{"formula": "Si at the Σ9 (114)[1-10] symmetric tilt grain boundary in bcc W", "case": "substituting on the most open W site, one solute atom per 0.85 nm²", "xc": "DFT (r2SCAN)", "remark": "this method missed its lab check", "E_seg vs. substitutional solute in bulk W (E_seg < 0: segregation favored) [eV]": 0.00}